Calculated properties

## NaHF(BF4) (P-1, no. 2)
r2SCAN results
E_f: -2.78 eV atom⁻¹

## K2SrCr2O8 (R-3m, no. 166)
r2SCAN+rVV10 results
E_f: -2.39 eV atom⁻¹

## Ca2Ni3O6 (C2/m, no. 12)
r2SCAN results
E_f: -1.82 eV atom⁻¹

## BaZnSe2 (P3121)
r2SCAN results
E_f: -1.56 eV atom⁻¹

## CaC2 (C2/m, no. 12)
r2SCAN results
E_f: -0.13 eV atom⁻¹
experiment: CaC2 (I4/mmm): formation enthalpy = -59.1 kJ/mol (298 K)

## Lu(CN2)F (Pmmm)
HSE06 results
E_f: -1.71 eV atom⁻¹

## TiVF6 (Fm-3m, no. 225)
PBE0 results
E_f: -3.52 eV atom⁻¹

## Sr2As2O2Se3 (C2)
r2SCAN results
E_f: -1.60 eV atom⁻¹

## CsLiSn2S5 (P1, no. 1)
r2SCAN results
E_f: -0.86 eV atom⁻¹

## Li3Be2B (R-3m, no. 166)
r2SCAN results
E_f: 0.07 eV atom⁻¹

## NaCl-type YbO
HSE06 results
E_f: -2.84 eV atom⁻¹

## Y2Co3Zn14 (R-3m, no. 166)
r2SCAN results
E_f: -0.24 eV atom⁻¹

## shandite-type Ni3In2Se2
PBE results
E_f: -0.32 eV atom⁻¹

## LiBe5 (F-43m, no. 216)
r2SCAN results
E_f: 0.06 eV atom⁻¹

## LuOF (Imma, no. 74)
r2SCAN results
E_f: -3.93 eV atom⁻¹

## Ti3S2Br6 (P-3m1, no. 164)
r2SCAN+rVV10 results
E_f: -1.44 eV atom⁻¹

## Cs7Ag2Cl10 (I-4m2, no. 119)
r2SCAN+rVV10 results
E_f: -1.84 eV atom⁻¹

## GdMg5Ag4 (C2/m)
r2SCAN results
E_f: -0.16 eV atom⁻¹

## CrPdAu3 (Cmcm)
r2SCAN results
E_f: -0.11 eV atom⁻¹

## RbTiCl3 (Cm, no. 8)
r2SCAN+rVV10 results
E_f: -2.08 eV atom⁻¹
experiment: RbTiCl3 (phase not stated): formation enthalpy = -246.6 kcal/mol

## CrMn3B2 (Fmm2, no. 42)
r2SCAN results
E_f: -0.24 eV atom⁻¹

## Zr3Ni2AuAl3 (P-62m, no. 189)
r2SCAN results
E_f: -0.64 eV atom⁻¹

## Rb3SbS4 (Cmc21)
PBE results
E_f: -0.89 eV atom⁻¹

## CsReF6 (P-1, no. 2)
r2SCAN+rVV10 results
E_f: -2.68 eV atom⁻¹

## Ni2Te3 (P63/mmc, no. 194)
r2SCAN results
E_f: -0.20 eV atom⁻¹

## Cs3Sn2Br7 (I4/mmm, no. 139)
r2SCAN results
E_f: -1.47 eV atom⁻¹

## LuMgIrPd (F-43m, no. 216)
PBE results
E_f: -0.74 eV atom⁻¹

## Mn2Rh4AlSi (R-3m, no. 166)
r2SCAN results
E_f: -0.83 eV atom⁻¹

## K5Ni2O6 (Cm)
r2SCAN results
E_f: -1.25 eV atom⁻¹

## TiTaCrB6 (P-6m2)
r2SCAN results
E_f: -0.74 eV atom⁻¹

## Sc5Rh6Si6 (Im-3m, no. 229)
r2SCAN results
E_f: -1.03 eV atom⁻¹

## (C3N3Cl3)(Cl2)2 (Cm, no. 8)
r2SCAN+D4 results
E_f: -0.08 eV atom⁻¹